First-principles data

formula  symmetry  case  functional  lattice constant a [Å]  lattice constant b [Å]  lattice constant c [Å]  density [g/cm³]  mean distance to the nearest neighbour [Å]  shortest distance from Ni to its first shell of neighbours [Å]
Ni3PtSi4  Pmc21, #26  +2% uniaxial strain along [100]  PBE  3.457  11.41  5.291  7.696  2.318  2.285